DFT results

r²SCAN+rVV10 gives CrCuRb<sub>2</sub>S<sub>4</sub> in Fddd a plasma energy of 0.99 eV, a v<sub>F</sub>,rms of 1.35 ×10⁵ m/s, a resistivity–mean free path product (ρλ) of 78.7 ×10⁻¹⁶ Ω m², a smallest intraband plasma frequency of 0.31 eV, a largest intraband plasma frequency of 1.50 eV and a best-axis ρλ of 38.1 ×10⁻¹⁶ Ω m². r²SCAN+U shifted to the HSE06 gap gives NpFe<sub>2</sub>CaO<sub>6</sub> in P1 a calculated blueshift of the absorption onset from the bandgap of 0.43 eV, a lowest photon energy with direct absorption coefficient α<sub>dir</sub> ≥ 10 μm⁻¹ of 1.93 eV, a linear absorption coefficient (direct transitions, 589 nm) of 11 per μm and a η<sub>max</sub> of an ideal 0.5 μm thick solar cell (direct transitions only) of 19.5 %.